Simulation summary

According to ωB97M-V//ωB97X-D3(BJ), gaseous GeCl2 (name: germanium dichloride) has a Ge 4p character of the excess-electron orbital in the relaxed anion of 85 %, a Cl 3p character of the excess-electron orbital in the relaxed anion of 12 % and an RMS radius of the excess-electron orbital in the relaxed anion of 1.9 Å.